Computed values

1. intermetallic Zr₂NbAu (#123), (110) facet, 9.7 Å thick film: HSE03 (remark: doubtful: it includes the strain energy of another functional's geometry) E_surf 1.76 J m⁻²
2. Mo₂Sb₃ (molybdenum antimonide) (#12), (100) facet, 5.9 Å thick film: r²SCAN E_surf 0.58 J m⁻²
3. intermetallic GdGa₂ (#191), (112̄0) facet, 4.2 Å thick film: PBEsol+SOC E_surf 1.36 J m⁻²
4. CdSe (Pmmn), (100) surface, 6.5 Å film: r2SCAN+SOC (remark: doubtful: it includes the strain energy of another functional's geometry) E_surf 0.35 J m⁻²
5. HfNi₂Si₂ (hafnium nickel silicide) (#139), (100) facet, 3.7 Å thick film: PET-OMat-S (machine-learned potential) E_surf 1.98 J m⁻²
6. RbSb₂Se₄ (#2), (001) facet, 9.3 Å thick film: r²SCAN E_surf 0.18 J m⁻²
7. Mg₂Cd₃Se₂Te₃ (#119), (100) facet, 8.9 Å thick film: WC (remark: doubtful: it includes the strain energy of another functional's geometry) E_surf 0.35 J m⁻²
8. intermetallic Pd₄Cu₅ (#71), (010) facet, 8.0 Å thick film: MEAM (force field) E_surf 1.76 J m⁻²
9. TiVAs (P4/nmm), (100) surface, 5.3 Å film: HSE06 (remark: doubtful: it includes the strain energy of another functional's geometry) E_surf 2.25 J m⁻²
10. FeAl3 (P42/mnm), (001) surface, 6.3 Å film: WC (remark: doubtful: it includes the strain energy of another functional's geometry) E_surf 2.27 J m⁻²
11. intermetallic Ir₂Co (#12), (100) facet, 4.7 Å thick film: BLYP (remark: doubtful: it includes the strain energy of another functional's geometry) E_surf 2.21 J m⁻²
12. intermetallic In₆Ga₂Bi (#12), (100) facet, 9.6 Å thick film: PBEsol E_surf 0.47 J m⁻²
13. intermetallic Sc₅RhAg₄ (#123), (101) facet, 6.5 Å thick film: PBEsol E_surf 1.49 J m⁻²
14. Sc4Ni2ZnGa (R-3m), (10-10) surface, 6.6 Å film: PBEsol E_surf 1.59 J m⁻²
15. Ba3Pd2Cu2 (C2/m), (010) surface, 6.6 Å film: HISS (remark: doubtful: it includes the strain energy of another functional's geometry) E_surf 0.69 J m⁻²
16. anatase TiO₂, (110) facet, 6.7 Å thick film: LDA E_surf 1.67 J m⁻²; vs measured: TiO2 (anatase, I41/amd): mean surface energy 0.74 J/m² (anhydrous surface)